Computed values

Crystal & Space group & Functional & Result \\
\hline
Sn$_3$AuLa$_2$ & Fmmm, No. 69 & DFT-r2SCAN & lightness (L*) 75; CIELAB a* (+ red, − green) 4; yellowness (b*) 1; C*$_{ab}$ 4 \\
Zn$_4$Ca & I4/mmm, No. 139 & DFT-r2SCAN & formation enthalpy -0.2 eV atom⁻¹ \\
CoRb$_2$Br$_4$ & Pnma, No. 62 & r2SCAN+U+rVV10 & per-atom electron population of the occupied Rb(4p) states 6.0; occupied Rb 4p band centre relative to the VBM -9.38 eV; per-atom electron population of the occupied Co(3d) states 7.3; occupied Co 3d band centre relative to the VBM -3.00 eV; per-atom electron population of the occupied Br(4p) states 5.7; occupied Br 4p band centre relative to the VBM -1.31 eV \\
TaFeLi$_4$O$_6$ & C2, No. 5 & r2SCAN+U & formation enthalpy -2.5 eV atom⁻¹ \\
Fe$_2$K$_6$O$_5$ & Cm, No. 8 & r2SCAN+U & K$_0$ 35 GPa \\
LaLu3S6 & P21/m & DFT-r2SCAN & per-atom electron population of the occupied La(5d) states 1.7; per-atom electron population of the occupied La(4f) states 0.2; occupied La 4f band centre relative to the VBM -1.77 eV; per-atom electron population of the occupied Lu(5d) states 1.8; per-atom electron population of the occupied Lu(4f) states 14; occupied Lu 4f band centre relative to the VBM -4.17 eV \\
Fe$_3$CrMo$_2$ & R-3m, No. 166 & DFT-r2SCAN & rigidity modulus 88.6 GPa; E 226 GPa; lateral contraction ratio ν 0.28; ρ 8.85 g cm⁻³; inverse volume compressibility 169 GPa; universal anisotropy index A^U 0.49 \\
NbTaB & Cmcm, No. 63 & DFT-r2SCAN & K$_0$ 238 GPa \\
Al$_7$Cu$_2$Ce$_2$La & R-3m, No. 166 & DFT-r2SCAN & product of resistivity and electron mean free path along the least favourable axis 32.1 ×10⁻¹⁶ Ω m² \\
CaCu3Ga2Sb2O12 & Pn-3 & DFT-r2SCAN & stiffness coefficient c$_{11}$ 358 GPa; stiffness coefficient c$_{12}$ 133 GPa; stiffness coefficient c$_{44}$ 103 GPa \\
Y7Pd2Zn & P4/mbm & DFT-r2SCAN & net spin moment 0.1 μB/atom \\
In$_2$Ag$_4$CaSr & R-3m, No. 166 & DFT-r2SCAN & imaginary part of the interband dielectric function at 3 eV 6.0; imaginary part of the interband dielectric function at 5 eV 4.3 \\
Ag$_4$Mg$_5$Ge & P4/mmm, No. 123 & DFT-r2SCAN & stiffness coefficient c$_{11}$ 82.0 GPa; stiffness coefficient c$_{12}$ 63.6 GPa; stiffness coefficient c$_{13}$ 59.8 GPa; stiffness coefficient c$_{33}$ 83.8 GPa; stiffness coefficient c$_{44}$ 46.8 GPa; stiffness coefficient c$_{66}$ 45.8 GPa \\
FeNpC$_2$ & Amm2, No. 38 & DFT-r2SCAN & main component V$_{zz}$ of the EFG tensor at Fe 8.74 ×10²¹ V/m²; iron electric field gradient (EFG) asymmetry parameter 0.69; main component V$_{zz}$ of the EFG tensor at C 1.72 ×10²¹ V/m²; carbon electric field gradient (EFG) asymmetry parameter 0.92 \\
Au$_2$CoF$_8$ & P2$_1$/c, No. 14 & DFT-HSE06 & calculated bandgap energy 2.9 eV \\
La$_8$SiTe$_4$S$_3$ & R-3m, No. 166 & DFT-HSE06 & calculated bandgap energy 0.0 eV \\
Au$_4$RhBa$_7$ & Cm, No. 8 & DFT-r2SCAN & stiffness coefficient c$_{46}$ 1.3 GPa \\
RbCm$_2$F$_8$ & C2/m, No. 12 & DFT-r2SCAN & nearest-neighbour distance d(Cm–F) 2.29 angstrom; Rb–F nearest-neighbor distance 2.88 angstrom \\
NaRbGe$_2$As$_2$ & P3m1, No. 156 & r2SCAN+rVV10 shifted to the HSE06 gap & n$_o$(589 nm) 4.24; index of refraction along c at a wavelength of 589 nm 3.10 \\
VCsF$_3$ & Pm-3m, No. 221 & r2SCAN+U & maximum local spin magnetic moment μ$_{spin}$ within a sphere 2.32 Bohr magnetons \\
Sn$_2$Fe$_2$La$_2$C & C2/m, No. 12 & DFT-r2SCAN & Néel point 314 K; magnetic transition temperature (MFA) 1040 K; Curie–Weiss temperature -1180 K; width of the magnon spectrum 285 meV; speed of the fastest magnons 100 km/s; minimum spin-wave velocity 53 km/s \\
Ag$_2$LaBa & Pmn2$_1$, No. 31 & DFT-r2SCAN & lightness (L*) 75; CIELAB a* (+ red, − green) 1; yellowness (b*) 3; C*$_{ab}$ 3 \\
Ba4PdTi2O10 & Cmce & DFT-r2SCAN & main component V$_{zz}$ of the EFG tensor at Ti 0.65 ×10²¹ V/m²; titanium electric field gradient (EFG) asymmetry parameter 0.77; Ti NQCC (absolute value) 3.88 MHz; highest zero-field quadrupole resonance frequency of the Ti nuclei 0.779 MHz \\
ScLiRb$_2$Cl$_6$ & Fm-3m, No. 225 & r2SCAN+rVV10 shifted to the HSE06 gap & direct absorption edge (α = 10 μm⁻¹) 5.72 eV; direct absorption coefficient at 589 nm 0.00 per μm; ideal solar cell efficiency for a 0.5 μm thick absorber with direct absorption only 0.0 % \\